Calculated properties

Within r2SCAN meta-GGA, Ir (fcc) sigma-3 (112)[1-10] symmetric tilt grain boundary containing Cu (Ir-site substitution, d = 3.7 Å from the GB plane, GB area per solute 0.72 nm²) (remark: this method missed its lab check) is found to have a ΔE_seg (bulk Ir substitutional reference, negative = exothermic segregation) of -0.22 eV.